At the r2SCAN+rVV10//rev-vdW-DF2 level, the reaction Al(iPr-amd)I2* → Al(iPr-amd)I* + I* on Al/Co-terminated CoAl(110) (iPr-amd: N,N'-diisopropylacetamidinate) (remark: this method puts whole depositions too far uphill; an adsorbate has partly split; a bond is so stretched that an adsorbate may be little more than its pieces; the slab's lower magnetic state isn't used) shows a reaction energy with each species adsorbed separately of -0.39 eV.
According to rev-vdW-DF2, CH$_3$C(C)NC(a) → CH$_2$C(C)NC(a) + H(a) on CoSi(100)-Co/Si (remark: not checked against measurements) has a reaction energy with each species adsorbed separately of 0.30 eV.
According to RPBE//rev-vdW-DF2, SiHOC(CH$_3$)(CHC(CH$_3$)(O))(ads) → SiOC(CH$_3$)(CHC(CH$_3$)(O))(ads) + H(ads) on Cu(111) (remark: not checked against measurements) has a reaction energy with each species adsorbed separately of -0.01 eV.
According to r2SCAN+rVV10, the reaction C2H5* → H* + C2H4(g) (β-hydride elimination; the group's β H atom goes to the Si atom that bore the alkyl) at two bonded surface atoms (Si-C2H5 and C-H) on 4H-polytype SiC(11$\bar{2}$0) otherwise covered by H (periodic surface cell, 1.07 nm²) (remark: not checked against measurements) has an energy change of reaction, final state = separated products of 1.52 eV, an E$_{rxn}$, adsorbed final state, no desorption of 1.33 eV and an energy of desorption of the gaseous product of 0.20 eV.
At the rev-vdW-DF2//r2SCAN+rVV10 level, the reaction Hf(NMe2)4 → C8H23HfN4* + H* (by C-H scission; Hf(NMe2)4 = tetrakis(dimethylamido)hafnium) at a full inhibitor layer of CF3COOH (bound by CF3COOH → C2O2F3* + ½ H2; 6.3 per nm²) on bare ruthenium(0001) (simulation cell cross-section 1.57 nm²) (remark: not checked against measurements; other bonds change too; the inhibitors move aside, over an unknown barrier) shows a reaction energy to the adsorbed products, relative to the separated reactants of 1.25 eV.
According to RPBE//rev-vdW-DF2, the reaction Ir(Me-amd)* → Ir* + Me-amd* on Si-terminated IrSi(011) (axes b < a < c) (Me-amd: N,N'-dimethylacetamidinate) (remark: this method puts whole depositions too far uphill) has a reaction energy with each species adsorbed separately of 0.21 eV.
At the HSE06-D3(BJ)//r2SCAN+rVV10 level, the reaction [C7H17NO2Si]H* + HfCl4 → [C7H17NO2Si]HfCl3* + HCl at a full inhibitor layer of (3-aminopropyl)triethoxysilane (bound by APTES + H* → SiC7H18NO2* + C2H6O; 1.4 per nm²) on a-SiO$_2$ slab with 4.1 surface OH per nm² (simulation cell cross-section 1.45 nm²) (remark: not checked against measurements; one patch of a glass that a learned potential made; the slab has a lower form) shows an overall reaction energy, separated reactants to separated products of 0.62 eV.
According to PBE0-D3(BJ) on r2SCAN+rVV10 geometries, the reaction Si-O + H2 → Si-H + H-O of one molecule with one Si-O bond in organosilicate glass (SiCOH) with one methyl group to each Si (modelled as Si22C22O33H66) (mean over 3 typical bonds) (remark: the same calculation in r2SCAN+rVV10 missed its lab check on reaction energies; the glass is a bond-switching model) has a ΔE$_r$ with respect to the isolated gas molecule and the empty glass host (exothermic if < 0) of 1.13 eV.
At the r2SCAN+rVV10//rev-vdW-DF2 level, the reaction Al(CH3)2ClF* → Al(CH3)ClF* + CH3* on Al-terminated Al3Ta(110) (remark: this method puts whole depositions too far uphill) shows a reaction energy with each species adsorbed separately of -0.25 eV.
According to RPBE//rev-vdW-DF2, Rh(211): B2* → 2 B* (remark: not checked against measurements) has a reaction energy with each species adsorbed separately of -1.09 eV.
According to rev-vdW-DF2//r2SCAN+rVV10, the reaction O-H* + Mo(NtBu)2(NMe2)2 → O-Mo(NtBu)2(NMe2)* + HNMe2 (first ligand exchange) on (0001)-oriented α-Al$_2$O$_3$ with a hydroxylated surface, 15.3 bridge-bonded OH per nm² (periodic surface cell, 1.37 nm²) (remark: not checked against measurements; other bonds change too) has a reaction energy ΔE, separated reactants → separated products of -1.25 eV and a pre-desorption reaction energy, from separated reactants to adsorbed products of -0.49 eV.
At the r2SCAN+rVV10 level, the etch step *IrO + *O → IrO2(g) (the Ir is an adatom, and takes O from the terrace) on Ir(111) with 1.0 O per nm² on its terrace (1.02 nm² cell) (remark: not checked against measurements; a structure isn't fully relaxed) shows a reaction energy to the adsorbed product in its lowest form found of 0.25 eV.
At the r2SCAN+rVV10//rev-vdW-DF2 level, the reaction Ni(CH2CHCH2)(Cp)* → Ni(CH2CHCH2)* + (Cp)* on Ni-terminated δ-Ni2Si(100) (axes b < a < c) (remark: this method puts whole depositions too far uphill) shows a reaction energy with each species adsorbed separately of -0.08 eV.
According to optB88-vdW//rev-vdW-DF2, the elementary step CH$_2$C(CH$_2$)C(CH)CH* → CH$_2$C(CH$_2$)CCH* + CH* on the Ru/Si-terminated (110) surface of RuSi in the CsCl structure type (remark: not checked against measurements; the surface itself rearranges) has a reaction energy with each species adsorbed separately of 0.49 eV.
At the rev-vdW-DF2 level, the reaction Rh(CH2CCH2)* → Rh* + CH2CCH2* on Si-terminated MnP-type RhSi(011) (axes b < a < c) (remark: this method puts whole depositions too far uphill) shows a reaction energy with each species adsorbed separately of 0.52 eV.
At the rev-vdW-DF2 level, the reaction Mo(N(CH3)2)4* + H* → Mo(N(CH3)2)3* + HN(CH3)2* on Si-terminated tetragonal MoSi2(112) (remark: this method puts whole depositions too far uphill) shows a reaction energy with each species adsorbed separately of -3.49 eV.